Computed values

Compound	System	Functional	Remark	Result
tetragonal-phase (P4mm) PbTiO3 (001) capacitor with a SrO-ended SrRuO3(001) lower electrode and a SrO-ended SrVO3(001) upper electrode, shorted	17 cation planes thick, ending in TiO2, cubic perovskite SrRuO3 and cubic perovskite SrVO3 strained to fit the film, abrupt single-domain model, polarized away from the top interface, reached by spontaneous reversal from the opposite polarity, at the interface that the polarization points toward	r2SCAN+rVV10	not checked against measurements; the film reconstructed here	Ti(film)–Sr(electrode) contacts per unit interface area 26.6 per nm²; shortest Ti(film)–Sr(electrode) distance 3.43 Å; average Ti–Sr contact length (Ti in the film, Sr in the electrode) 3.43 Å; Pb(film)–Sr(electrode) contacts per unit interface area 6.6 per nm²; shortest Pb(film)–Sr(electrode) distance 4.00 Å; average Pb–Sr contact length (Pb in the film, Sr in the electrode) 4.00 Å
shorted capacitor of tetragonal (P4mm) BaTiO3 (001) on SrO-ended SrRuO3(001) and under Pd(001)	17 cation planes thick, ending in TiO2, cubic perovskite SrRuO3 and fcc Pd strained to fit the film, abrupt single-domain model, polarized away from the top interface, reached by spontaneous reversal from the opposite polarity, at the interface that the polarization points toward	r2SCAN+rVV10	not checked against measurements	Ti(film)–Sr(electrode) contacts per unit interface area 25.4 per nm²; shortest Ti(film)–Sr(electrode) distance 3.40 Å; average Ti–Sr contact length (Ti in the film, Sr in the electrode) 3.40 Å; Ba(film)–Sr(electrode) contacts per unit interface area 6.4 per nm²; shortest Ba(film)–Sr(electrode) distance 3.99 Å; average Ba–Sr contact length (Ba in the film, Sr in the electrode) 3.99 Å